According to DFT (r2SCAN), MgNiZn3 (space group P1, no. 1) has a L* of 82, a CIELAB a* of 1, a yellowness (b*) of -3 and a C* (CIELAB color) of 3. At the DFT (r2SCAN) level, ScZrB24 (space group R-3m) shows a width of the photon-energy range with hyperbolic dispersion of 0.00 eV and an average imaginary part of the interband relative permittivity (800–2500 nm) of 12. At the DFT (r2SCAN) level, Mg2CuIn2 (space group Ibam) shows a 3d-projected electron count per Cu site in the occupied bands of 9.8, a DOS-weighted average of E − EF over occupied Cu 3d states of -3.53 eV, a 5s-projected electron count per In site in the occupied bands of 1.5, a DOS-weighted average of E − EF over occupied In 5s states of -5.12 eV, a 5p-projected electron count per In site in the occupied bands of 2.6 and a DOS-weighted average of E − EF over occupied In 5p states of -2.85 eV. At the r2SCAN+U level, Ca2ZrMoO6 (space group P21/c) shows a net spin moment of 0.00 μ_B/atom. At the DFT (r2SCAN) level, PrAgAl2 (space group R-3m, no. 166) shows an average QTAIM charge of Pr of 1.27 e, an average QTAIM charge of Ag of -1.33 e and an average QTAIM charge of Al of 0.03 e. At the r2SCAN+rVV10 level, NiN2S2 (space group C2/m, no. 12) shows an average QTAIM charge of Ni of 0.75 e, an average QTAIM charge of N of -0.01 e and an average QTAIM charge of S of -0.37 e. At the DFT (r2SCAN) level, Y4RhSeS2 (space group P2/m, no. 10) shows a λ at the reflectance dip of 670 nm and a reflectivity at the dip of 25 %. At the DFT (r2SCAN) level, Ti3Fe4As4 (space group Pm, no. 6) shows an average QTAIM charge of Ti of 1.37 e, an average QTAIM charge of Fe of 0.17 e and an average QTAIM charge of As of -1.20 e.